DFT results

r2SCAN run on hafnium nickel germanide HfNiGe2 (P4/nmm, tetragonal) finished: C33 = 194.1 GPa, C44 = 95.84 GPa, Poisson's ratio (Voigt–Reuss–Hill average) = 0.267, longitudinal sound speed in the polycrystalline material = 4.844 km s⁻¹, v_t (polycrystal) = 2.732 km s⁻¹, elastic Debye temperature θ_D = 360.7 K
PBEsol run on yttrium scandium aluminum nitride YSc3Al2N6 (Pm, monoclinic) (remark: doubtful) finished: effective mass of electrons = 0.51 mₑ
HSE06 run on K3NaZn2Sn2 intermetallic (Pm, monoclinic), neutral Vac_{K} (site 3 of 3), 32-atom supercell, elemental reference states finished: ΔE_f = 1.20 eV
LDA run on Sc6InAl5 (C2/m), Si substituting for Al (site 3 of 3), 1 in 10 (remark: doubtful: it includes the strain energy of another functional's geometry) finished: energy of substitution = -0.17 eV